Computed values

hydroxyl-covered α-Al2O3(0001) surface bearing 15.3 bridging OH groups nm⁻², reaction O-AlMe2* + O3 → O-AlMe(OOOMe)* (oxidant's insertion; following O-H* + AlMe3 → O-AlMe2* + CH4; the grafted Al is bonded to one O and one OH of the surface), 1.37 nm² simulation cell by ωB97M-V//r2SCAN+rVV10 (remark: not checked against measurements; its electronic state is in doubt; the surface has already gained unpaired spins) → adsorption energy before reaction (negative if bound) -1.40 eV
amorphous multicomponent oxide with In, Ga and Zn cations in a mole ratio of 4:2:3, O atom (bonded to 1 In, 1 Ga and 2 Zn; 3.08 Å from the defect) at an O vacancy (charge +2; the missing O was bonded to 2 In, 1 Ga and 1 Zn; nearest metals Ga at 2.0 Å, In at 2.1 Å, In at 2.5 Å, Zn at 2.6 Å and Zn at 3.2 Å) by LAK on r2SCAN geometries (remark: such values missed their lab check; a learned potential made the glass) → quadrupole coupling C_Q of ¹⁷O 2.96 MHz
t-Hf0.5Zr0.5O2 (112) slab in vacuum (P42/nmc, 8 cation layers), indices based on a 3.6 × 3.6 × 5.2 Å unit cell, layered Hf/Zr ordering, 3 adsorbed HCl per face, 37 Å² surface cell by one-shot HSE06 on r2SCAN+rVV10 orbitals and geometries (remark: this method missed its lab check; it may have no barrier to the lower form; sensitive to the arrangement of H; only metastable; the k-mesh can miss a band edge) → ionisation energy (from the bulk band edge, mean of both faces) 9.85 eV
inward diffusion of O at the Ru(0001) surface, 1.7 O atoms/nm², from its most stable site on the surface to that up to 2.15 Å deep by BEEF-vdW on rescaled rev-vdW-DF2 geometries → overall barrier (without zero-point energy) 3.91 eV
gas-phase dissociative electron attachment e⁻ + TaCl5(py) → TaCl4(py)⁻ + Cl, py: pyridine by ωB97M-V//ωB97X-D3(BJ) (remark: not checked against measurements) → thermochemical threshold energy at 0 K 1.96 eV
one Al atom on free-standing graphene with a Stone-Wales defect, where it lands by r2SCAN+rVV10 (remark: the spin state depends on the k-mesh) → Hirshfeld moment of Al 0.03 μB, net spin moment 0 μB
Al3Os2 in No. 139, V_Al center, Wyckoff multiplicity 4, site symmetry 4mm by RPBE + dilute-defect thermodynamics with r2SCAN vibrations (remark: the same calculation in r2SCAN missed its lab check on diffusion in compounds; uses lower magnetic states in which it wasn't relaxed) → log10 of the equilibrium concentration per lattice site at 400 °C (stoichiometric crystal) -15.5, log10 of the equilibrium concentration per lattice site at 400 °C (0.2 at.% excess Al) -18.7, log10 of the equilibrium concentration per lattice site at 400 °C (0.2 at.% excess Os) -12.4
slab model of the orthorhombic Pbcn ZrO2 (101) surface (free-standing, 3 cation layers), Miller indices referred to a 5.0 × 5.6 × 5.2 Å cell, clean surface by r2SCAN+rVV10 (remark: this method missed its lab check; the Pbcn crystal isn't quite a minimum; the film left that phase as it relaxed, and what it became depends on the search) → change from the bulk in the spacing between cation layers 1 and 2 (counted from the face with the higher vacuum level) 24.0 %, change from the bulk in the spacing between cation layers 2 and 3 (counted from the face with the higher vacuum level) -34.2 %
hydrogen interstitial (H_i) in the vicinity of the Si(001)–SiO2 interface (structural model 2), Δz = 7.3 Å into Si from interface 1, 2 Si bonded in the +1 state, 1 Si in the -1 state by DFT-HSE06 (remark: one site in one model; its depth differs with its charge; this method missed its lab check) → transition level above valence band of Si (+1/-1) 0.80 eV, transition level below conduction band of Si (+1/-1) 0.33 eV, transition level above valence band of amorphous SiO2 (+1/-1) 4.55 eV, transition level below conduction band of amorphous SiO2 (+1/-1) 2.93 eV
CCCHO* → HCO* + C2* on Mo(110) by RPBE//rev-vdW-DF2 (remark: not checked against measurements) → reaction energy (each species adsorbed separately) -0.44 eV
bare TiN(100), diethyl sulfide adsorbed, 1.16 nm² cell by r2SCAN+rVV10 → change in the cell's dipole moment on adsorption (positive if its positive end points outward) 0.35 e Å, change in work function on adsorption -0.56 eV, zero-point correction to the adsorption energy 0.01 eV, harmonic entropy of adsorption (250 °C, 1 bar) -165 J/(mol K)
Pd3Ga7 in Im-3m, r2SCAN structure by LAK → mean Fermi velocity 9.94 ×10⁵ m/s